DFT results

hybrid DFT (HSE06) predicts that C on Al's site next to a vacancy of O in α-Al2O3 [R-3c] (net spin 1 μB at charge +2 and 0 μB at charge +1) (remark: one charge is never the lowest (negative U)) has a generalized coordinate change ΔQ, charge states +2/+1 of 4.76 amu^½ Å and a maximum atomic displacement between charge states +2 and +1 of 1.05 angstrom. hybrid DFT (HSE06) gives Ge_Si-Ti_Si in 4H-silicon carbide (hk configuration on Si sites, total magnetic moment 0 μ_B for q = 0 and 1 μ_B for q = -1) (remark: the pair isn't bound at some charges) a generalized coordinate change ΔQ, charge states 0/-1 of 0.89 amu^½ Å and a maximum atomic displacement between charge states 0 and -1 of 0.09 angstrom. hybrid DFT (HSE06) gives the C_O defect in HZO [No. 7] (at an O site coordinated by 1 Hf and 2 Zr (mean distance 2.11 Å), magnetic moment 1 μB in charge state +1 and 0 μB in charge state 0, metastable configuration in charge state +1) (remark: one charge is never the lowest (negative U)) a generalized coordinate change ΔQ, charge states +1/0 of 2.63 amu^½ Å and a maximum atomic displacement between charge states +1 and 0 of 0.14 angstrom. hybrid DFT (HSE06) gives Ca_Hf-H_i in baddeleyite-type hafnium dioxide (M_tot = 1 μ_B at q = -2, M_tot = 0 μ_B at q = -3, metastable state at q = -2) (remark: one charge is never the lowest (negative U); the pair isn't bound at some charges) a generalized coordinate change ΔQ, charge states -2/-3 of 4.18 amu^½ Å and a maximum atomic displacement between charge states -2 and -3 of 0.54 angstrom. hybrid DFT (HSE06) gives W on C's site in C [Fd-3m] (net spin 0 μB at charge -2 and 1 μB at charge -3) (remark: an unsure charge correction) a generalized coordinate change ΔQ, charge states -2/-3 of 2.08 amu^½ Å and a maximum atomic displacement between charge states -2 and -3 of 0.14 angstrom.